Calculated properties

| Formula | Symmetry | Theory | Remark | Result |
|---|---|---|---|---|
| trigonal ordered In0.25Ga0.5Al0.25Sb | #156 | LDA | - | elastic constant C44 23.30 GPa; Poisson's ratio (Hill average) 0.270; Vickers hardness (empirical estimate) 4.267 GPa; longitudinal speed of sound in a polycrystal 4.065 km/s; transverse speed of sound in a polycrystal 2.282 km/s; elastic Debye temperature 245.0 K |
| TiRuCoP2 | I-4m2 | PET-OMat-S (machine-learned potential) | - | elastic constant C44 6.80 GPa; Poisson's ratio (Hill average) 0.418; longitudinal speed of sound in a polycrystal 5.883 km/s; transverse speed of sound in a polycrystal 2.207 km/s; elastic Debye temperature 314.9 K |
| rhombohedral C1 Ge3 Pb1 Si3 | #160 | MACE-MPA-0 (machine-learned potential) | - | elastic constant C44 24.48 GPa; Poisson's ratio (Hill average) 0.310; longitudinal speed of sound in a polycrystal 4.643 km/s; transverse speed of sound in a polycrystal 2.438 km/s; elastic Debye temperature 294.1 K |
| trigonal Al2 In1 O6 Sc1 | #164 | SevenNet-l3i5 (machine-learned potential) | - | elastic constant C44 118.5 GPa; Poisson's ratio (Hill average) 0.291; longitudinal speed of sound in a polycrystal 8.068 km/s; transverse speed of sound in a polycrystal 4.383 km/s; elastic Debye temperature 656.4 K |
| tetragonal P1 Rb1 Zn1 | #129 | optPBE-vdW | - | elastic constant C44 7.62 GPa; Poisson's ratio (Hill average) 0.282; longitudinal speed of sound in a polycrystal 3.320 km/s; transverse speed of sound in a polycrystal 1.830 km/s; elastic Debye temperature 207.9 K |
| tetragonal Al1 Ge1 Pd5 | #123 | MACE-MPA-0 (machine-learned potential) | - | elastic constant C44 74.62 GPa; Poisson's ratio (Hill average) 0.331; longitudinal speed of sound in a polycrystal 4.920 km/s; transverse speed of sound in a polycrystal 2.470 km/s; elastic Debye temperature 330.0 K |
| rhombohedral Pb1 S5 Sn4 | #166 | PET-OMat-S (machine-learned potential) | - | elastic constant C44 42.74 GPa; Poisson's ratio (Hill average) 0.295; longitudinal speed of sound in a polycrystal 3.986 km/s; transverse speed of sound in a polycrystal 2.150 km/s; elastic Debye temperature 243.1 K |
| trigonal B2 Ga1 P2 Sb1 | #156 | PET-MAD-S 1.6 (machine-learned potential) | - | elastic constant C44 73.14 GPa; Poisson's ratio (Hill average) 0.202; Vickers hardness (empirical estimate) 12.10 GPa; longitudinal speed of sound in a polycrystal 6.814 km/s; transverse speed of sound in a polycrystal 4.162 km/s; elastic Debye temperature 538.0 K |
| TiSn2Se6 | P-31m | HSE06+D3(BJ) | - | elastic constant C44 14.46 GPa; Poisson's ratio (Hill average) 0.255 |
| tetragonal ordered Cd0.4Zn0.6S0.8Se0.2 | #119 | PET-MAD-S 1.6 (machine-learned potential) | - | elastic constant C44 27.62 GPa; Poisson's ratio (Hill average) 0.343; longitudinal speed of sound in a polycrystal 4.538 km/s; transverse speed of sound in a polycrystal 2.219 km/s; elastic Debye temperature 263.5 K |
| rhombohedral ordered HgS0.4Se0.4Te0.2 | #160 | PET-MAD-S 1.6 (machine-learned potential) | - | elastic constant C44 11.29 GPa; Poisson's ratio (Hill average) 0.369; longitudinal speed of sound in a polycrystal 2.897 km/s; transverse speed of sound in a polycrystal 1.320 km/s; elastic Debye temperature 143.6 K |
| Na2SrAsF | P4/mmm | PET-MAD-S 1.6 (machine-learned potential) | - | elastic constant C44 26.09 GPa; Poisson's ratio (Hill average) 0.191; longitudinal speed of sound in a polycrystal 4.922 km/s; transverse speed of sound in a polycrystal 3.043 km/s; elastic Debye temperature 362.8 K |
| rhombohedral Ba2 Ge1 Zn1 | #160 | PBEsol | - | elastic constant C44 3.08 GPa; Poisson's ratio (Hill average) 0.284 |
| tetragonal Ir2 V1 Zn1 | #123 | PET-MAD-S 1.6 (machine-learned potential) | - | elastic constant C44 122.0 GPa; Poisson's ratio (Hill average) 0.330; longitudinal speed of sound in a polycrystal 4.751 km/s; transverse speed of sound in a polycrystal 2.394 km/s; elastic Debye temperature 334.0 K |
| rhombohedral Al2 B1 In1 Sb4 | #160 | MACE-MPA-0 (machine-learned potential) | - | elastic constant C44 18.21 GPa; Poisson's ratio (Hill average) 0.328; Vickers hardness (empirical estimate) 3.077 GPa; longitudinal speed of sound in a polycrystal 4.049 km/s; transverse speed of sound in a polycrystal 2.050 km/s; elastic Debye temperature 223.9 K |
| tetragonal Al4 Hf2 La1 | #139 | MACE-MPA-0 (machine-learned potential) | - | elastic constant C44 12.53 GPa; Poisson's ratio (Hill average) 0.349; longitudinal speed of sound in a polycrystal 4.182 km/s; transverse speed of sound in a polycrystal 2.013 km/s; elastic Debye temperature 245.5 K |
| rhombohedral Br1 Ca1 N1 Sr1 | #160 | PET-MAD-S 1.6 (machine-learned potential) | - | elastic constant C44 32.90 GPa; Poisson's ratio (Hill average) 0.220; longitudinal speed of sound in a polycrystal 4.931 km/s; transverse speed of sound in a polycrystal 2.956 km/s; elastic Debye temperature 345.1 K |
| hexagonal Au1 In1 Zr1 | #194 | PET-OMAD-S (machine-learned potential) | - | elastic constant C44 19.70 GPa; Poisson's ratio (Hill average) 0.388; longitudinal speed of sound in a polycrystal 3.717 km/s; transverse speed of sound in a polycrystal 1.590 km/s; elastic Debye temperature 197.5 K |
| Rb2PoCl6 | Fm-3m | PBEsol | - | elastic constant C44 7.46 GPa; Poisson's ratio (Hill average) 0.280; longitudinal speed of sound in a polycrystal 2.425 km/s; transverse speed of sound in a polycrystal 1.341 km/s; elastic Debye temperature 142.5 K |
| cubic Ag1 Au1 Hf1 Zn1 | #216 | HSE06 | - | elastic constant C44 61.11 GPa; Poisson's ratio (Hill average) 0.397 |
| trigonal Ag2 Cu3 Ni1 | #164 | PET-OMat-S (machine-learned potential) | - | elastic constant C44 33.03 GPa; Poisson's ratio (Hill average) 0.361; longitudinal speed of sound in a polycrystal 4.358 km/s; transverse speed of sound in a polycrystal 2.030 km/s; elastic Debye temperature 284.2 K |
| Ta2WAl | P4/mmm | PET-OMAD-S (machine-learned potential) | - | elastic constant C44 94.74 GPa; Poisson's ratio (Hill average) 0.317; longitudinal speed of sound in a polycrystal 4.596 km/s; transverse speed of sound in a polycrystal 2.381 km/s; elastic Debye temperature 311.6 K |
| Pb4SnSTe4 | R3m | PET-OMAD-S (machine-learned potential) | - | elastic constant C44 41.51 GPa; Poisson's ratio (Hill average) 0.289; longitudinal speed of sound in a polycrystal 2.980 km/s; transverse speed of sound in a polycrystal 1.624 km/s; elastic Debye temperature 171.1 K |
| MoRhNi | P63/mmc | HSE06 | doubtful | elastic constant C44 66.23 GPa; Poisson's ratio (Hill average) 0.359; longitudinal speed of sound in a polycrystal 5.904 km/s; transverse speed of sound in a polycrystal 2.771 km/s; elastic Debye temperature 392.8 K |